Simulation summary

Ga2O3 with an amorphous structure, metal with the most spin at an O vacancy holding one H (charge 0; with one electron trapped on metals) by LAK on r2SCAN geometries (remark: not checked against measurements; a learned potential made the glass; the isotropic part lacks core polarization; such forms are almost never the stable ones; some sites may ionize in a larger cell) -> isotropic ⁶⁹Ga hyperfine coupling (mean over the 6 sites where it's bonded to 4 O) 2763 MHz
low-density amorphous InGaZnO4 (5.24 g/cm³), Ga atom (neighbours O at 1.82, 1.84, 1.87 and 1.89 Å; nearest metal Ga at 3.14 Å; 4.43 Å from the defect) at an O vacancy (charge +1; the missing O was bonded to 1 In, 1 Ga and 1 Zn; nearest metals Ga at 1.6 Å, Zn at 2.4 Å, In at 3.3 Å, Zn at 3.3 Å and Zn at 3.4 Å) by DFT (r2SCAN) (remark: not checked against measurements; a learned potential made the glass; this method's Ga and In couplings were 30 to 70% too small in two measured radicals; the isotropic part lacks core polarization; this form is never the stable one in HSE06) -> ⁶⁹Ga isotropic hyperfine coupling constant 86.5 MHz, principal value of A(⁶⁹Ga) with the smallest magnitude 83.2 MHz, gallium-69 principal hyperfine parameter A of intermediate magnitude 83.8 MHz, principal ⁶⁹Ga hyperfine coupling constant of largest magnitude 92.5 MHz
amorphous GaZnO_x (Ga/Zn = 1/1), Ga atom (neighbours O at 1.81, 1.84 and 1.85 Å; nearest metal Ga at 3.03 Å; 1.92 Å from the defect) at an O vacancy (charge +1; the missing O was bonded to 2 Ga and 1 Zn; nearest metals Ga at 1.9 Å, Ga at 1.9 Å, Ga at 3.5 Å, Ga at 3.6 Å and Zn at 3.6 Å) by LAK on r2SCAN geometries (remark: not checked against measurements; a learned potential made the glass; the structure isn't a minimum in HSE06; the isotropic part lacks core polarization; this form is never the stable one in HSE06) -> ⁶⁹Ga isotropic hyperfine coupling constant 553 MHz, principal value of A(⁶⁹Ga) with the smallest magnitude 511 MHz, gallium-69 principal hyperfine parameter A of intermediate magnitude 515 MHz, principal ⁶⁹Ga hyperfine coupling constant of largest magnitude 633 MHz
amorphous InGaO_x (In/Ga = 1/5), Ga atom (neighbours O at 1.81, 1.86, 1.87 and 1.89 Å; nearest metal Ga at 2.89 Å; 4.01 Å from the defect) at an O vacancy (charge +1; the missing O was bonded to 3 Ga; nearest metals Ga at 1.2 Å, Ga at 1.8 Å, Ga at 3.3 Å, Ga at 3.6 Å and Ga at 3.6 Å) by DFT (r2SCAN) (remark: not checked against measurements; a learned potential made the glass; this method's Ga and In couplings were 30 to 70% too small in two measured radicals; the isotropic part lacks core polarization; this form is never the stable one in HSE06) -> ⁶⁹Ga isotropic hyperfine coupling constant 408 MHz, principal value of A(⁶⁹Ga) with the smallest magnitude 396 MHz, gallium-69 principal hyperfine parameter A of intermediate magnitude 396 MHz, principal ⁶⁹Ga hyperfine coupling constant of largest magnitude 431 MHz
amorphous GaZnO_x (Ga/Zn = 5/1), Ga atom (neighbours O at 1.85, 1.87, 1.88 and 1.89 Å; nearest metal Ga at 2.89 Å; 3.44 Å from the defect) at an O vacancy (charge +1; the missing O was bonded to 3 Ga; nearest metals Ga at 1.8 Å, Ga at 1.9 Å, Ga at 2.5 Å, Zn at 3.1 Å and Ga at 3.4 Å) by DFT (r2SCAN) (remark: not checked against measurements; a learned potential made the glass; this method's Ga and In couplings were 30 to 70% too small in two measured radicals; the isotropic part lacks core polarization; this form is never the stable one in HSE06) -> ⁶⁹Ga isotropic hyperfine coupling constant 101 MHz, principal value of A(⁶⁹Ga) with the smallest magnitude 98.0 MHz, gallium-69 principal hyperfine parameter A of intermediate magnitude 100 MHz, principal ⁶⁹Ga hyperfine coupling constant of largest magnitude 106 MHz
amorphous indium gallium zinc oxide with an atomic ratio of In:Ga:Zn = 1:2:1, Ga atom (neighbours O at 1.81, 1.84, 1.85 and 1.87 Å; nearest metal Zn at 3.07 Å; 2.66 Å from the defect) at interstitial H (charge 0; as H on metal; nearest metals Ga at 1.7 Å, Ga at 2.7 Å, In at 2.9 Å, Ga at 3.0 Å and Ga at 3.1 Å) by LAK on r2SCAN geometries (remark: a learned potential made the glass; the isotropic part lacks core polarization; this form is never the stable one in HSE06) -> ⁶⁹Ga isotropic hyperfine coupling constant -40.3 MHz, principal value of A(⁶⁹Ga) with the smallest magnitude -37.5 MHz, gallium-69 principal hyperfine parameter A of intermediate magnitude -40.8 MHz, principal ⁶⁹Ga hyperfine coupling constant of largest magnitude -42.5 MHz
amorphous indium gallium zinc oxide with an atomic ratio of In:Ga:Zn = 1:3:2, Ga atom (neighbours O at 1.85, 1.88, 1.88 and 1.94 Å; nearest metal Ga at 2.89 Å; 2.43 Å from the defect) at interstitial H (charge 0; as H on metal; nearest metals Zn at 1.8 Å, Ga at 2.4 Å, Ga at 2.6 Å, Ga at 3.1 Å and Ga at 3.3 Å) by HSE06 on r2SCAN geometries (remark: a learned potential made the glass; this method's Ga and In couplings were 30 to 70% too small in two measured radicals; the isotropic part lacks core polarization; this form is never the stable one in HSE06) -> ⁶⁹Ga isotropic hyperfine coupling constant -41.4 MHz, principal value of A(⁶⁹Ga) with the smallest magnitude -37.5 MHz, gallium-69 principal hyperfine parameter A of intermediate magnitude -43.2 MHz, principal ⁶⁹Ga hyperfine coupling constant of largest magnitude -43.6 MHz
amorphous GaZnO_x (Ga/Zn = 2/1), Ga atom (neighbours O at 1.82, 1.83, 1.84 and 1.90 Å; nearest metal Ga at 3.05 Å; 4.78 Å from the defect) at an O vacancy holding one H (charge 0; as H on metal; the missing O was bonded to 3 Ga; nearest metals Ga at 1.6 Å, Ga at 1.9 Å, Ga at 2.1 Å, Ga at 3.6 Å and Ga at 3.6 Å) by LAK on r2SCAN geometries (remark: not checked against measurements; a learned potential made the glass; the isotropic part lacks core polarization; this form is never the stable one in HSE06) -> ⁶⁹Ga isotropic hyperfine coupling constant 64.5 MHz, principal value of A(⁶⁹Ga) with the smallest magnitude 62.3 MHz, gallium-69 principal hyperfine parameter A of intermediate magnitude 62.5 MHz, principal ⁶⁹Ga hyperfine coupling constant of largest magnitude 68.8 MHz
amorphous InGaO_x (In/Ga = 1/1), Ga atom (neighbours O at 1.79, 1.85 and 1.86 Å; nearest metal In at 2.93 Å; 1.66 Å from the defect) with the most spin in its sphere at an O vacancy (charge +1; the missing O was bonded to 2 In and 1 Ga; nearest metals Ga at 1.7 Å, In at 1.9 Å, In at 2.7 Å, Ga at 3.1 Å and Ga at 3.3 Å) by DFT (r2SCAN) (remark: not checked against measurements; a learned potential made the glass; this method's Ga and In couplings were 30 to 70% too small in two measured radicals; the isotropic part lacks core polarization; this form is never the stable one in HSE06) -> ⁶⁹Ga isotropic hyperfine coupling constant 1174 MHz, principal value of A(⁶⁹Ga) with the smallest magnitude 1112 MHz, gallium-69 principal hyperfine parameter A of intermediate magnitude 1115 MHz, principal ⁶⁹Ga hyperfine coupling constant of largest magnitude 1294 MHz
amorphous indium gallium zinc oxide with an atomic ratio of In:Ga:Zn = 1:4:1, Ga atom (neighbours O at 1.79, 1.88 and 1.92 Å; nearest metal In at 3.12 Å; 1.79 Å from the defect) with the most spin in its sphere at an O vacancy (charge +1; the missing O was bonded to 1 In and 2 Ga; nearest metals In at 1.4 Å, Ga at 1.8 Å, Ga at 3.2 Å, Ga at 3.3 Å and Ga at 3.4 Å) by HSE06 on r2SCAN geometries (remark: not checked against measurements; a learned potential made the glass; this method's Ga and In couplings were 30 to 70% too small in two measured radicals; the isotropic part lacks core polarization; this form is never the stable one in HSE06) -> ⁶⁹Ga isotropic hyperfine coupling constant 1079 MHz, principal value of A(⁶⁹Ga) with the smallest magnitude 1022 MHz, gallium-69 principal hyperfine parameter A of intermediate magnitude 1025 MHz, principal ⁶⁹Ga hyperfine coupling constant of largest magnitude 1190 MHz